LaAgOSe in P3m1 by r²SCAN+D3(BJ)-ATM => hole effective mass (harmonic mean over directions) 0.258 mₑ
Ga3AlP4 in Pmm2 by DFT (PBEsol) => average volume per atom 20.2 Å^3/atom
hcp Hf in P6_3/mmc by DFT (PBE) => DOS within ~0.2 eV of EF 0.797 states/eV per atom
MgCdGa4O8 in F-43m by hybrid DFT (HSE06) => theoretical lowest direct band-gap energy E_dir 3.996 eV
ReTe2, two-dimensional structure, on the lattice of WTe2 by revPBE => DOS within ~0.2 eV of EF 0.846 states/eV per atom, spin polarisation near the Fermi level 60.52 %, highest spin moment of any atom 0.694 μ_B
NaNdS2 in R-3m by DFT (PBE) => highest spin moment of any atom 3.017 μ_B
Fe3CoPtNi in P4mm, +1% biaxial strain in the (001) plane by DFT (r2SCAN) => magnetization M 1.99 μB/atom
Cd2SSe in P3m1 by DFT (PBEsol) => lattice parameter a 4.204 Å, unit-cell edge length c 6.865 Å, ρ_calc 5.308 g/cm³, average nearest-neighbor distance ⟨dNN⟩ 2.548 Å, min. Cd–1NN distance 2.520 Å, maximum first-shell bond length around cadmium 2.635 Å